monoclinic CaIn2Cl6 (C2/c, No. 15) was studied in r2SCAN+rVV10, where its In–Cl nearest-neighbor distance equals 2.44 Å and its Ca–Cl nearest-neighbor distance equals 2.72 Å.
Within r2SCAN+rVV10, triclinic C12H8Cl2O9Pb2S2 (P-1, No. 2) is found to have a H–O nearest-neighbor distance of 0.97 Å, a H–C nearest-neighbor distance of 1.08 Å, a C–O nearest-neighbor distance of 1.33 Å, a shortest C–C distance of 1.38 Å, an O–S nearest-neighbor distance of 1.45 Å and a C–Cl nearest-neighbor distance of 1.73 Å.
Within DFT-r2SCAN, cubic K2Ca2(SO4)3 (P2_13, No. 198) is found to have a S–O nearest-neighbor distance of 1.48 Å, a Ca–O nearest-neighbor distance of 2.29 Å and a K–O nearest-neighbor distance of 2.81 Å.
tetragonal Pt7InSb2 (I4/mmm, No. 139) was studied in DFT-r2SCAN, where its Pt–Sb nearest-neighbor distance equals 2.68 Å and its Pt–In nearest-neighbor distance equals 2.82 Å.
Within DFT-r2SCAN, Sc2SnSe (Pmmn) is found to have a Sc–Se nearest-neighbor distance of 2.74 Å and a Sc–Sn nearest-neighbor distance of 2.88 Å.
Within r2SCAN+U, MgInNpCl6 (P-31c) is found to have a Mg–Cl nearest-neighbor distance of 2.52 Å, a Np–Cl nearest-neighbor distance of 2.76 Å and an In–Cl nearest-neighbor distance of 3.20 Å.
Within DFT-r2SCAN, ScPdAgAu (I-4m2) is found to have a Pd–Au nearest-neighbor distance of 2.88 Å and a Sc–Ag nearest-neighbor distance of 2.88 Å.
CPO-27-Cu (C8H2Cu2O6) was studied in r2SCAN+rVV10, where its H–C nearest-neighbor distance equals 1.08 Å, its C–O nearest-neighbor distance equals 1.26 Å, its shortest C–C distance equals 1.39 Å and its Cu–O nearest-neighbor distance equals 1.92 Å.
trigonal Sc3Ru2Ir (P-3m1, No. 164) was studied in DFT-r2SCAN, where its Sc–Ru nearest-neighbor distance equals 2.74 Å and its Sc–Ir nearest-neighbor distance equals 2.76 Å.
monoclinic Hf2PdSb (P2_1/m, No. 11) was studied in DFT-r2SCAN, where its Hf–Pd nearest-neighbor distance equals 2.70 Å and its Pd–Sb nearest-neighbor distance equals 2.72 Å.
ScCdSn (Cmmm) was studied in DFT-r2SCAN, where its shortest Cd–Cd distance equals 3.04 Å and its Sc–Sn nearest-neighbor distance equals 3.04 Å.
hexagonal Sc6NiSi2 (P-62m, No. 189) was studied in DFT-r2SCAN, where its Sc–Ni nearest-neighbor distance equals 2.64 Å and its Sc–Si nearest-neighbor distance equals 2.83 Å.
Within DFT-r2SCAN, orthorhombic SrAg4Ga (Cmmm, No. 65) is found to have an Ag–Ga nearest-neighbor distance of 2.72 Å and a Sr–Ag nearest-neighbor distance of 3.27 Å.
Within DFT-r2SCAN, orthorhombic CaAgAu (Pnma, No. 62) is found to have an Ag–Au nearest-neighbor distance of 2.81 Å and a Ca–Au nearest-neighbor distance of 3.06 Å.
Within r2SCAN+rVV10, orthorhombic Ba2CuTeS5 (Cmc2_1, No. 36) is found to have a Cu–S nearest-neighbor distance of 2.19 Å, a Te–S nearest-neighbor distance of 2.43 Å and a Ba–S nearest-neighbor distance of 3.04 Å.
Within DFT-r2SCAN, tetragonal SrLa4Al5 (P4/mmm, No. 123) is found to have a La–Al nearest-neighbor distance of 3.28 Å and a Sr–Al nearest-neighbor distance of 3.42 Å.